When cubic CaK6Cl8 [Fm-3m, no. 225] is calculated with r2SCAN meta-GGA, the density is 1.89 g/cm³, the energy above competing phases is 2 meV/atom and the cohesive energy is 3.51 eV/atom. We ran r2SCAN meta-GGA on trigonal Ti5Sc2Ge2N10 [P-3m1, no. 164] and found that its density is 5.09 g/cm³, its energy above competing phases is 33 meV/atom, its cohesive energy is 6.09 eV/atom and its states at Fermi level is 0.24 per eV per atom. When triclinic ZrBiYPbO6 [P1, no. 1] is calculated with r²SCAN+rVV10, the density is 7.57 g/cm³, the energy above competing phases is 43 meV/atom and the cohesive energy is 5.97 eV/atom. When triclinic PrK2SbS4 [P-1, no. 2] is calculated with r²SCAN+rVV10, the density is 3.54 g/cm³ and the energy above competing phases is 27 meV/atom.